Task: estimate the DFT (PBEsol) result for Co2NiFe3 [C2/m].
Answer: mean interatomic distance between nickel and its 12 nearest neighbouring atoms 2.500 Å and mean interatomic distance between cobalt and its 12 nearest neighbouring atoms 2.510 Å

Task: estimate the DFT (PBEsol) result for Fe6CoNi2Pd3 [C2/m].
Answer: mean interatomic distance between nickel and its 12 nearest neighbouring atoms 2.573 Å and mean interatomic distance between cobalt and its 12 nearest neighbouring atoms 2.575 Å

Q: What does r2SCAN meta-GGA give for Ti2Ni3Pd3 [C222]?
A: The mean interatomic distance between nickel and its 12 nearest neighbouring atoms is 2.650 Å.

Task: estimate the r2SCAN meta-GGA result for NiIr3Co4 [C222].
Answer: mean interatomic distance between nickel and its 12 nearest neighbouring atoms 2.581 Å

Task: estimate the DFT (PBEsol) result for Pt8NiAg [P2/m].
Answer: mean interatomic distance between nickel and its 12 nearest neighbouring atoms 2.717 Å and mean interatomic distance between silver and its 12 nearest neighbouring atoms 2.736 Å

Q: What does r2SCAN meta-GGA give for Ti2Ni5Pd [C222]?
A: The mean interatomic distance between nickel and its 12 nearest neighbouring atoms is 2.572 Å.

Q: What does DFT (PBEsol) give for Ti2Ni2Pd [C2/m]?
A: The mean interatomic distance between nickel and its 12 nearest neighbouring atoms is 2.642 Å and the mean interatomic distance between palladium and its 12 nearest neighbouring atoms is 2.675 Å.